First-principles data

| Formula | Space group | System | Functional | Result |
|---|---|---|---|---|
| Ti-Ru-Al compound TiRu₂Al₂ | I4/mmm, #139 | - | DFT (r2SCAN) | total magnetic moment per atom 0.00 μB/atom |
| NbGaSi₂₂O₄₈ | P1, #1 | - | r2SCAN+rVV10 | mass density 2.84 g cm⁻³; energy relative to the most stable decomposition products 29 meV atom⁻¹; cohesive energy per atom 6.50 eV atom⁻¹ |
| copper gallium telluride (CuGa₃Te₅) | P2₁3, #198 | - | r2SCAN+rVV10 | K0 33 GPa |
| cadmium beryllium telluride (CdBeTe₂) | Pmc2₁, #26 | - | HSE06 with spin-orbit coupling where it matters, at 300 K | HSE06 hole DOS mass 0.41 m_e |
| lithium barium aluminum nitride (LiBaAl₃N₄) | I4₁/a, #88 | - | r2SCAN+U ΔSCF, scaled to measurement | estimated energy of the first Ce³⁺ 4f–5d absorption band 2.29 eV |
| BeCsSiH₅ | C2/m, #12 | - | G0W0 with spin-orbit coupling | calculated band-gap energy 5.93 eV |
| La2MgGeO6 | R-3 | - | DFT (r2SCAN) | atomic volume 11.7 Å3/atom |
| indium titanium telluride (InTiTe₂) | R3̄m, #166 | - | r2SCAN+rVV10 | largest local moment 1.06 μB; spontaneous magnetization 0.00 T; magnitude of the spin polarisation P at the Fermi energy 0.00 %; energy of the lowest non-ferromagnetic order relative to the ferromagnetic state -6 meV per magnetic atom |
| Zr-Cu-Al compound Zr₄CuAl₇ | P2/m, #10 | (012)-oriented surface | DFT (r2SCAN) | workfunction 4.03 eV |
| hafnium tungsten oxide (HfW₂O₈) | C2/c, #15 | - | DFT (r2SCAN) | mass density 7.79 g cm⁻³; energy relative to the most stable decomposition products 24 meV atom⁻¹; cohesive energy per atom 6.79 eV atom⁻¹ |
| NaGaPO₄F | C2/c, #15 | - | DFT (r2SCAN) | shear modulus 58 GPa; elastic modulus (E) 148 GPa |
| gadolinium copper oxide (Gd₃CuO₆) | P1̄, #2 | - | DFT (r2SCAN) | calculated minimum direct band gap 1.26 eV |